Computed values

compound; symmetry; system; theory; remark; result
Ge(100)-(2×1), with one H on each dimer atom; -; "band of the C-H stretch of CH3 bonded to N (the higher in wavenumber of 2 such; one mode per cell) at the reacting site after the step Ge-H* + Hf(NEtMe)4 → Ge-NEtMe* + HfH(NEtMe)3, 1.3 nm² cell"; PBEsol; "not checked against measurements; the product may have lower forms"; infrared intensity (per cell, field normal to the surface) 21 km/mol
amorphous indium gallium zinc oxide with an atomic ratio of In:Ga:Zn = 2:3:1; -; H on metal at an O vacancy holding two H (charge 0); LAK on r2SCAN geometries; "such values missed their lab check, which had only other elements; a learned potential made the glass; some sites include a lasting rearrangement of the glass"; "size of the quadrupole coupling C_Q of ²H (mean over 16 sites) 0.077 MHz; size of the quadrupole coupling C_Q of ²H (lowest of 16 sites) 0.039 MHz; size of the quadrupole coupling C_Q of ²H (highest of 16 sites) 0.112 MHz; scatter (1σ) of the size of the quadrupole coupling C_Q of ²H (over 16 sites) 0.019 MHz"
gallium(III) arsenide; -; defect pair of a missing gallium atom and a substitutional sulfur impurity at the arsenic site, charge -1, spin 1/2, about Cs symmetry, nucleus: As with 4 Ga at 2.45 to 2.47 Å, 4.16 Å from the atom with the most spin, mean of 2 alike; r2SCAN on HSE06 geometries; rough, as it's sensitive to the k-mesh; quadrupole coupling eQVzz/h of ⁷⁵As -5.74 MHz
amorphous SiO2 with 4.1 OH groups/nm²; -; "O atom (in C12H28HfO4; bonded to C and Hf, and to Si of the surface) of reacted Hf(OiPr)4 (split into C9H21HfO3 (on O) and C3H7O (on Si)), surface coverage 0.34 nm⁻²"; r2SCAN+rVV10; "one small patch, and a learned potential made the glass; the surface is metastable, as it has a lower form; other products may be lower"; "bond length O-C 1.48 Å; bond length O-Hf 2.47 Å; bond length O-Si (to the surface) 1.64 Å; height above the adsorbate-free surface's top heavy atom -0.1 Å"
a single Zn adatom at a B step (with a triangular microfacet) of Rh(111); -; -; RPBE; the same calculation in r2SCAN+rVV10 missed its lab check on metal adatoms; adsorption energy at the step's foot, from the free atom (negative if bound) -1.759 eV
baddeleyite-type hafnium dioxide; -; substitutional scandium impurity at the hafnium site, charge +1, spin 1, about C1 symmetry, nucleus: O with 3 Hf at 2.05 to 2.20 Å, 4.03 Å from the atom with the most spin; HSE06; a lower, rearranged state exists; "principal ¹⁷O hyperfine value (smallest in size) -0.85 MHz; principal ¹⁷O hyperfine value (middle in size) -1.18 MHz; principal ¹⁷O hyperfine value (largest in size) -26.9 MHz; core-polarization part of the isotropic ¹⁷O hyperfine coupling 7.25 MHz"
otherwise unpassivated GaSb(110) surface; -; "reaction AsH2* → AsH* + H* (decomposition of an adsorbed fragment; the group's H moves to a surface Sb atom that is three or more bonds from its site, and its As atom bonds to a surface Ga atom that is two bonds from its site) at two bonded surface atoms (Ga-AsH2 and Sb-H), in-plane supercell area 1.58 nm²"; rev-vdW-DF2//r2SCAN+rVV10; "r2SCAN+rVV10 missed its lab check on barriers; the surface rearranged as it relaxed"; "activation barrier 1.38 eV; reverse barrier 0.23 eV"
3C-silicon carbide; -; substitutional cobalt impurity at the silicon site, net spin moment: 0 μB for charge +1, 1 μB for charge 0; HSE06; -; "mass-weighted displacement ΔQ between the charge states (+1/0) 0.84 amu^½ Å; largest displacement of an atom between the charge states (+1/0) 0.11 Å"
hydroxylated hexagonal La2O3(0001), with 10.0 OH per nm²; -; "C atom (in C8H20N2OTa; bonded to 3 H and C; one of 5 alike) of the adsorbed product of the step O-Ta(NtBu)(NEt2)2* + H2O → O-Ta(NtBu)(NEt2)(OH)* + HNEt2 (earlier: Ta(NtBu)(NEt2)3 binds at O-H and loses NEt2 as HNEt2), coverage 0.83 per nm²"; r2SCAN ΔSCF on r2SCAN+rVV10 geometries; "its lab check passed, but had no case like this; one of several forms of this termination; the surface is metastable, as it has a lower form; the product may have lower forms; a little less sure, as it converged slowly"; core-level C 1s binding energy (from the vacuum level of the adsorbate-free surface, calibrated to one measured line) 288.34 eV
amorphous oxide of In and Zn in the atomic ratio 5:1; -; "O atom (bonded to 2 In and 2 Zn; 2.48 Å from the defect) at interstitial H (charge -1; as H on metal; nearest metals In at 1.8 Å, Zn at 1.9 Å, In at 2.8 Å, Zn at 2.9 Å and In at 2.9 Å)"; HSE06 on r2SCAN geometries; "such values missed their lab check; a learned potential made the glass; usually not the lowest form at this charge"; quadrupole coupling C_Q of ¹⁷O 2.67 MHz
α-aluminium oxide; -; defect pair of a substitutional nitrogen impurity at the oxygen site and a substitutional germanium impurity at the aluminum site, charge -1, spin 1/2, about C1 symmetry, nucleus: O with 3 Al at 1.79 to 1.91 Å, 2.39 Å from the atom with the most spin; r2SCAN on HSE06 geometries; this charge is never the stable one; "quadrupole coupling eQVzz/h of ¹⁷O 2.55 MHz; net spin on the atom (in its Voronoi cell) 0.097 electrons"
Pd2Al3; P-3m1; free-standing 1.9 nm thick (10-10) film, 16 atomic layers, both faces Al-terminated, 300 K, current along [0001]; r2SCAN; not checked against measurements; "ballistic conductance per width 8.20 G₀/nm; ballistic conductance per cross-sectional area 0.334 ×10¹⁵ S/m²; ratio to the bulk's ballistic conductance per area 0.769; ratio to the bulk's conductivity (at the same constant relaxation time) 0.692"